DFT results

ThOs4B4 in P42/n by Boltzmann equation in r²SCAN → off-diagonal fraction κ_OD/κ_L at 300 K (BTE, r2SCAN) 1.17 %, average frequency-normalised phonon linewidth at 300 K (Boltzmann transport, r2SCAN) 0.73 %
BiMoO4 (bismuth molybdenum oxide) in Cmcm, orthorhombic by Boltzmann equation in r²SCAN → off-diagonal fraction κ_OD/κ_L at 300 K (BTE, r2SCAN) 13.19 %, mean phonon Γ/ω (r2SCAN, 300 K) 3.3 %
zinc-blende MgSe in F-43m by Boltzmann equation in r²SCAN → off-diagonal fraction κ_OD/κ_L at 300 K (BTE, r2SCAN) 1.00 %, ratio of maximum to minimum directional lattice thermal conductivity at 300 K from the Boltzmann transport equation with the r2SCAN functional 1.00, lowest principal lattice thermal conductivity at 300 K from the phonon Boltzmann equation with r2SCAN force constants 26.86 W/(m·K), average frequency-normalised phonon linewidth at 300 K (Boltzmann transport, r2SCAN) 0.70 %, r²SCAN-calculated mean κ_ph at 300 K 26.9 W/(m·K)
AlSiS in R-3m, rhombohedral by Boltzmann equation in r²SCAN+rVV10 → off-diagonal fraction κ_OD/κ_L at 300 K (BTE, r2SCAN) 0.30 %, ratio of maximum to minimum directional lattice thermal conductivity at 300 K from the Boltzmann transport equation with the r2SCAN functional 12.68, lowest principal lattice thermal conductivity at 300 K from the phonon Boltzmann equation with r2SCAN force constants 3.30 W/(m·K), average frequency-normalised phonon linewidth at 300 K (Boltzmann transport, r2SCAN) 0.52 %, lattice thermal conductivity (κ_xx + κ_yy + κ_zz)/3 at 300 K (r2SCAN, BTE) 29.01 W/(m·K)
SnSiTe3 in P-31m, trigonal by Boltzmann equation in r²SCAN+rVV10 → off-diagonal fraction κ_OD/κ_L at 300 K (BTE, r2SCAN) 4.61 %, average frequency-normalised phonon linewidth at 300 K (Boltzmann transport, r2SCAN) 1.59 %
K2Si4O9 in P-1, triclinic by Boltzmann equation in r²SCAN → off-diagonal fraction κ_OD/κ_L at 300 K (BTE, r2SCAN) 35.47 %, ratio of maximum to minimum directional lattice thermal conductivity at 300 K from the Boltzmann transport equation with the r2SCAN functional 3.03, smallest principal value of the lattice thermal conductivity tensor at 300 K calculated with the r²SCAN functional 0.71 W/(m·K), average frequency-normalised phonon linewidth at 300 K (Boltzmann transport, r2SCAN) 5.72 %, lattice thermal conductivity (κ_xx + κ_yy + κ_zz)/3 at 300 K (r2SCAN, BTE) 1.42 W/(m·K)
Al2Ge2O7 in C2/c, monoclinic by Boltzmann equation in r²SCAN → off-diagonal fraction κ_OD/κ_L at 300 K (BTE, r2SCAN) 4.56 %, ratio of maximum to minimum directional lattice thermal conductivity at 300 K from the Boltzmann transport equation with the r2SCAN functional 1.05, lowest principal lattice thermal conductivity at 300 K from the phonon Boltzmann equation with r2SCAN force constants 11.95 W/(m·K), average frequency-normalised phonon linewidth at 300 K (Boltzmann transport, r2SCAN) 1.25 %, r²SCAN-calculated mean κ_ph at 300 K 12.2 W/(m·K)
Dy2MgTiO6 in P21/c by Boltzmann equation in r²SCAN → off-diagonal fraction κ_OD/κ_L at 300 K (BTE, r2SCAN) 9.62 %, ratio of maximum to minimum directional lattice thermal conductivity at 300 K from the Boltzmann transport equation with the r2SCAN functional 1.09, smallest principal value of the lattice thermal conductivity tensor at 300 K calculated with the r²SCAN functional 5.01 W/(m·K), average frequency-normalised phonon linewidth at 300 K (Boltzmann transport, r2SCAN) 2.48 %, lattice thermal conductivity (κ_xx + κ_yy + κ_zz)/3 at 300 K (r2SCAN, BTE) 5.16 W/(m·K)
HgCd4S5 in R3m by Boltzmann equation in r²SCAN+rVV10 → off-diagonal fraction κ_OD/κ_L at 300 K (BTE, r2SCAN) 7.32 %, ratio of maximum to minimum directional lattice thermal conductivity at 300 K from the Boltzmann transport equation with the r2SCAN functional 3.14, lowest principal lattice thermal conductivity at 300 K from the phonon Boltzmann equation with r2SCAN force constants 0.73 W/(m·K), average frequency-normalised phonon linewidth at 300 K (Boltzmann transport, r2SCAN) 4.23 %, lattice thermal conductivity (κ_xx + κ_yy + κ_zz)/3 at 300 K (r2SCAN, BTE) 1.78 W/(m·K)
Ca2Ti3O8 (calcium titanium oxide) in C2/m, monoclinic by Boltzmann equation in r²SCAN → off-diagonal fraction κ_OD/κ_L at 300 K (BTE, r2SCAN) 25.93 %, κ_L,max/κ_L,min (r2SCAN, 300 K) 1.2, smallest principal value of the lattice thermal conductivity tensor at 300 K calculated with the r²SCAN functional 2.77 W/(m·K), mean phonon Γ/ω (r2SCAN, 300 K) 7.1 %, lattice thermal conductivity (κ_xx + κ_yy + κ_zz)/3 at 300 K (r2SCAN, BTE) 3.06 W/(m·K)
Ba3Hf2O7 in I4/mmm by Boltzmann equation in r²SCAN → off-diagonal fraction κ_OD/κ_L at 300 K (BTE, r2SCAN) 9.00 %, ratio of maximum to minimum directional lattice thermal conductivity at 300 K from the Boltzmann transport equation with the r2SCAN functional 1.90, lowest principal lattice thermal conductivity at 300 K from the phonon Boltzmann equation with r2SCAN force constants 2.70 W/(m·K), average frequency-normalised phonon linewidth at 300 K (Boltzmann transport, r2SCAN) 2.79 %, r²SCAN-calculated mean κ_ph at 300 K 4.31 W/(m·K)
NaNbS2 (sodium niobium sulfide) in P63/mmc, hexagonal by Boltzmann equation in r²SCAN → off-diagonal fraction κ_OD/κ_L at 300 K (BTE, r2SCAN) 0.73 %, ratio of maximum to minimum directional lattice thermal conductivity at 300 K from the Boltzmann transport equation with the r2SCAN functional 4.07, lowest principal lattice thermal conductivity at 300 K from the phonon Boltzmann equation with r2SCAN force constants 4.64 W/(m·K), average frequency-normalised phonon linewidth at 300 K (Boltzmann transport, r2SCAN) 0.82 %, lattice thermal conductivity (κ_xx + κ_yy + κ_zz)/3 at 300 K (r2SCAN, BTE) 14.15 W/(m·K), mean phonon thermal conductivity κ_ph at 300 K and 20 nm grain size calculated with the r2SCAN functional 5.06 W/(m·K)
MgAlCrO4 (magnesium aluminum chromium oxide) in Imma, orthorhombic by Boltzmann equation in r²SCAN → off-diagonal fraction κ_OD/κ_L at 300 K (BTE, r2SCAN) 1.03 %, mean phonon Γ/ω (r2SCAN, 300 K) 0.6 %
SrMgCoN2 (strontium magnesium cobalt nitride) in C2/m, monoclinic by Boltzmann equation in r²SCAN → off-diagonal fraction κ_OD/κ_L at 300 K (BTE, r2SCAN) 1.53 %, mean phonon Γ/ω (r2SCAN, 300 K) 1.6 %
Zn4CdSe4S in Imm2, orthorhombic by Boltzmann equation in r²SCAN → off-diagonal fraction κ_OD/κ_L at 300 K (BTE, r2SCAN) 1.92 %, ratio of maximum to minimum directional lattice thermal conductivity at 300 K from the Boltzmann transport equation with the r2SCAN functional 1.34, lowest principal lattice thermal conductivity at 300 K from the phonon Boltzmann equation with r2SCAN force constants 8.23 W/(m·K), average frequency-normalised phonon linewidth at 300 K (Boltzmann transport, r2SCAN) 1.17 %, r²SCAN-calculated mean κ_ph at 300 K 9.54 W/(m·K)
Bi2MgTe4 in R-3m by Boltzmann equation in r²SCAN+rVV10 → off-diagonal fraction κ_OD/κ_L at 300 K (BTE, r2SCAN) 7.94 %, average frequency-normalised phonon linewidth at 300 K (Boltzmann transport, r2SCAN) 3.65 %
ZrS2 (zirconium sulfide) in P-3m1, trigonal by Boltzmann equation in r²SCAN+rVV10 → off-diagonal fraction κ_OD/κ_L at 300 K (BTE, r2SCAN) 1.00 %, ratio of maximum to minimum directional lattice thermal conductivity at 300 K from the Boltzmann transport equation with the r2SCAN functional 4.83, lowest principal lattice thermal conductivity at 300 K from the phonon Boltzmann equation with r2SCAN force constants 3.46 W/(m·K), average frequency-normalised phonon linewidth at 300 K (Boltzmann transport, r2SCAN) 3.80 %, lattice thermal conductivity (κ_xx + κ_yy + κ_zz)/3 at 300 K (r2SCAN, BTE) 12.29 W/(m·K) [measured: thermal conductivity = 2.22 W/(m K)]
Cd4ZnO5 (cadmium zinc oxide) in R3m, rhombohedral by Boltzmann equation in r²SCAN → off-diagonal fraction κ_OD/κ_L at 300 K (BTE, r2SCAN) 3.75 %, ratio of maximum to minimum directional lattice thermal conductivity at 300 K from the Boltzmann transport equation with the r2SCAN functional 1.63, lowest principal lattice thermal conductivity at 300 K from the phonon Boltzmann equation with r2SCAN force constants 4.43 W/(m·K), average frequency-normalised phonon linewidth at 300 K (Boltzmann transport, r2SCAN) 2.43 %, r²SCAN-calculated mean κ_ph at 300 K 6.29 W/(m·K)
Bi2OSe2 in C2/m, monoclinic by Boltzmann equation in r²SCAN+rVV10 → off-diagonal fraction κ_OD/κ_L at 300 K (BTE, r2SCAN) 6.00 %, ratio of maximum to minimum directional lattice thermal conductivity at 300 K from the Boltzmann transport equation with the r2SCAN functional 4.77, lowest principal lattice thermal conductivity at 300 K from the phonon Boltzmann equation with r2SCAN force constants 0.86 W/(m·K), average frequency-normalised phonon linewidth at 300 K (Boltzmann transport, r2SCAN) 2.80 %, lattice thermal conductivity (κ_xx + κ_yy + κ_zz)/3 at 300 K (r2SCAN, BTE) 2.09 W/(m·K)
HgCu2SiSeS3 in Cm, monoclinic by Boltzmann equation in r²SCAN → off-diagonal fraction κ_OD/κ_L at 300 K (BTE, r2SCAN) 8.70 %, ratio of maximum to minimum directional lattice thermal conductivity at 300 K from the Boltzmann transport equation with the r2SCAN functional 1.84, lowest principal lattice thermal conductivity at 300 K from the phonon Boltzmann equation with r2SCAN force constants 0.85 W/(m·K), average frequency-normalised phonon linewidth at 300 K (Boltzmann transport, r2SCAN) 4.21 %, r²SCAN-calculated mean κ_ph at 300 K 1.29 W/(m·K)
perovskite GaHoO3 by Boltzmann equation in r²SCAN → off-diagonal fraction κ_OD/κ_L at 300 K (BTE, r2SCAN) 7.24 %, ratio of maximum to minimum directional lattice thermal conductivity at 300 K from the Boltzmann transport equation with the r2SCAN functional 1.08, lowest principal lattice thermal conductivity at 300 K from the phonon Boltzmann equation with r2SCAN force constants 6.68 W/(m·K), average frequency-normalised phonon linewidth at 300 K (Boltzmann transport, r2SCAN) 2.20 %, r²SCAN-calculated mean κ_ph at 300 K 6.98 W/(m·K)
MgCdTe2 in P-4m2 by Boltzmann equation in r²SCAN+rVV10 → off-diagonal fraction κ_OD/κ_L at 300 K (BTE, r2SCAN) 0.90 %, ratio of maximum to minimum directional lattice thermal conductivity at 300 K from the Boltzmann transport equation with the r2SCAN functional 1.14, lowest principal lattice thermal conductivity at 300 K from the phonon Boltzmann equation with r2SCAN force constants 4.85 W/(m·K), average frequency-normalised phonon linewidth at 300 K (Boltzmann transport, r2SCAN) 1.33 %, mean phonon thermal conductivity κ_ph at 300 K calculated using r2SCAN with van der Waals corrections 5.3 W/(m·K)
PbFCl-type ZrOS by Boltzmann equation in r²SCAN → off-diagonal fraction κ_OD/κ_L at 300 K (BTE, r2SCAN) 1.39 %, ratio of maximum to minimum directional lattice thermal conductivity at 300 K from the Boltzmann transport equation with the r2SCAN functional 1.82, lowest principal lattice thermal conductivity at 300 K from the phonon Boltzmann equation with r2SCAN force constants 10.44 W/(m·K), average frequency-normalised phonon linewidth at 300 K (Boltzmann transport, r2SCAN) 0.94 %, lattice thermal conductivity (κ_xx + κ_yy + κ_zz)/3 at 300 K (r2SCAN, BTE) 16.16 W/(m·K), mean phonon thermal conductivity κ_ph at 300 K and 20 nm grain size calculated with the r2SCAN functional 7.68 W/(m·K)
wurtzite-derived Zn2PN3 by Boltzmann equation in r²SCAN → off-diagonal fraction κ_OD/κ_L at 300 K (BTE, r2SCAN) 0.64 %, ratio of maximum to minimum directional lattice thermal conductivity at 300 K from the Boltzmann transport equation with the r2SCAN functional 1.25, lowest principal lattice thermal conductivity at 300 K from the phonon Boltzmann equation with r2SCAN force constants 26.96 W/(m·K), average frequency-normalised phonon linewidth at 300 K (Boltzmann transport, r2SCAN) 1.06 %, lattice thermal conductivity (κ_xx + κ_yy + κ_zz)/3 at 300 K (r2SCAN, BTE) 30.06 W/(m·K), mean phonon thermal conductivity κ_ph at 300 K and 20 nm grain size calculated with the r2SCAN functional 4.36 W/(m·K)